Simulation summary

optB88-vdW//rev-vdW-DF2 run on reaction Ta((CH3)3CN)(N(CH3)2)2* → Ta((CH3)3CN)(N(CH3)2)* + N(CH3)2* on N-terminated ε-TaN(10-11) (remark: this method puts whole depositions too far uphill) finished: reaction energy relative to isolated adsorbed species, without coadsorbate interactions = -0.08 eV
LAK on r²SCAN geometries run on a-In-Ga-O (cation ratio In:Ga = 1:2), Ga atom (bonded to 4 O; 3.51 Å from the defect) at an O vacancy with one H 3.4 Å away (charge +1; as H on metal; the missing O was bonded to 1 In and 3 Ga; the metals nearest to the vacant site are Ga at 1.8 Å, Ga at 2.0 Å, Ga at 2.2 Å, In at 2.7 Å and Ga at 3.3 Å) (remark: such values missed their lab check; a learned potential made the glass; the sign means little, as η is near 1) finished: NQCC C_Q for Ga-71 = -9.7 MHz
ωB97M-V//ωB97X-D3(BJ) run on the gas-phase dissociation Fe(CO)3(PF3) → Fe(CO)2(PF3) + CO (remark: not checked against measurements; the double hybrid and the other functionals disagree; a ground state's spin is unsure) finished: BDE at 0 K = 1.37 eV
ωB97M-V/SMD//B3LYP-D4 run on H2O-mediated scission of the Si-N bond in SiF2-NH of the SiF2NH(SiH2NH)3 ring (Si3N4 cluster model) in aqueous solution, 3 additional explicit water molecules, pure water, associative mechanism (remark: this method missed its lab check; ωB97M-V's Si-N barriers are far below those from measured etch rates) finished: effective activation Gibbs energy at 25 °C (maximum rise above the lowest preceding minimum, reactants included) = 38.8 kJ mol⁻¹, per-bond log10 TST rate (rate in s⁻¹) in water alone at T = 25 °C = 6.0
r²SCAN+rVV10 run on single Ca atom on unsupported 1H-phase MoSe2 monolayer with a Mo vacancy and three of the Se atoms bonded to it also missing, cut from the upper face, binding site reached from above, in-plane periodic sheet, 77 atoms per cell excluding the adatom finished: absolute HOMO level on the vacuum scale, atom side = -5.20 eV, E_LUMO − E_vac (atom side) = -4.60 eV
HSE06 hybrid DFT run on YAG (Y3Al5O12), Nb-on-Y substitution (Nb_Y) finished: emission linewidth at 300 K for electron capture by the +2 charge state = 0.72 eV
HSE06 hybrid DFT run on rutile (TiO2), Co-on-Ti substitution (Co_Ti), charge +2, spin 3/2, about Cs symmetry, nucleus: Ti with 6 O at 1.82 to 2.17 Å, 2.17 Å from the atom with the most spin (remark: hardly checked against measurements for such a metal; a lower, rearranged state exists) finished: isotropic part of the ⁴⁷Ti hyperfine tensor = 1.94 MHz, A_dip(⁴⁷Ti) (A∥ = A_iso + 2A_dip) = -0.07 MHz
LAK on r²SCAN geometries run on a-In-Zn-O (cation ratio In:Zn = 2:1), O atom (bonded to 2 In and 2 Zn; 3.73 Å from the defect) at interstitial H (charge +1; as a hydroxyl; nearest metals Zn at 2.4 Å, In at 2.6 Å, In at 2.8 Å, In at 2.8 Å and In at 3.4 Å) (remark: such values missed their lab check; a learned potential made the glass; includes a lasting rearrangement of the glass) finished: C_Q (e²qQ/h) of ¹⁷O = 2.40 MHz
ωB97M-V/SMD//B3LYP-D4 run on initial intermediate in aqueous-phase Si–O bond breaking by H2F3⁻ in the Si(OSiH3)(OH)F–OSiH3 cluster model of SiO2, 3 further explicit waters, etchant at 1 mol/L, associative path; at this point: adduct finished: Si-O Wiberg bond order (bond to the leaving group) = 0.65, IAO partial charge of the central Si = 1.94 e, IAO charge on the leaving O = -1.00 e
DD-r²SCAN run on rutile SnO2 (space group P42/mnm), Os-on-Sn substitution (Os_Sn), overall spin moment 2 μB when the defect charge is +2, 3 μB when it is +1, metastable arrangement when it is +2 (remark: such values missed their lab check) finished: vertical emission energy for radiative electron capture at charge state +2 = 1.99 eV, E_opt (vertical), electron photoionization to the conduction band from charge +1 = 3.76 eV, vertical emission energy for radiative hole capture at charge state +1 = 0.23 eV, vertical photoionization energy for hole emission from charge state +2 = 2.00 eV
r2SCAN meta-GGA run on amorphous indium gallium zinc oxide with an atomic ratio of In:Ga:Zn = 1:1:4, Ga atom (bonded to 5 O; 2.39 Å from the defect) at interstitial H (charge +1; as a hydroxyl; nearest metals Zn at 2.4 Å, Ga at 2.4 Å, Zn at 2.6 Å, In at 2.7 Å and Ga at 2.8 Å) (remark: such values missed their lab check; a learned potential made the glass; includes a lasting rearrangement of the glass) finished: NQCC C_Q for Ga-71 = 8.8 MHz, η (EFG) = 0.45
HSE06 hybrid DFT run on monoclinic HfO2 (space group P21/c), Sc on Hf's site next to W on Hf's site, charge 0, spin 1/2, about C1 symmetry, nucleus: Hf with 7 O at 2.04 to 2.23 Å, 3.42 Å from the atom with the most spin (remark: hardly checked against measurements for such a metal; the isotropic part lacks core polarization) finished: hafnium-177 hyperfine interaction tensor eigenvalue closest to zero = 23.5 MHz, intermediate-magnitude principal value of the ¹⁷⁷Hf hyperfine tensor = 24.2 MHz, ¹⁷⁷Hf A-tensor eigenvalue of largest magnitude = 26.7 MHz
r²SCAN+rVV10//rev-vdW-DF2 run on adsorbed COOH on Mo(321) with preadsorbed Cl at 7.2 atoms/nm², surface cell area 1.11 nm² (remark: the same calculation in rev-vdW-DF2 missed its lab check on clean surfaces) finished: formation energy relative to H2O(g), CH4(g) and H2(g) = 1.04 eV, adsorption energy difference from the bare surface (positive if weaker) = 0.62 eV
RPBE-D3//r²SCAN+rVV10 run on SiH2Cl2 adsorbed on zinc-blende ZnS(110), with one H2S for each top Zn, a third of them split into SH and H, 0.82 intact molecules per nm² (remark: not checked against measurements) finished: adsorption energy, defined as E(adsorbate/surface) − E(surface) − E(free adsorbate) = -0.38 eV
PBEsol ΔSCF on r²SCAN+rVV10 geometries run on dimerized (100) surface of Si0.5Ge0.5 with (2×1) periodicity and one hydrogen atom adsorbed on each dimer atom, F atom (bonded to Si of the surface) of reacted SF4 (split into F3S (on Ge) and F (on Si)), adsorbed at a surface density of 0.82 × 10¹⁴ per cm² (remark: not checked against measurements; one random arrangement of the alloy; other products may be lower) finished: F 1s binding energy shift with respect to the mean F bonded to S in the free SF4 molecule (4 atoms) = -3.71 eV
r²SCAN+rVV10//rev-vdW-DF2 run on elementary step cyclo[C(CH3)CCCHCH(O)]* → cyclo[C(CH2)CCCHCH(O)]* + H* on the Ir(100) surface (remark: not checked against measurements) finished: reaction energy relative to isolated adsorbed species, without coadsorbate interactions = -0.13 eV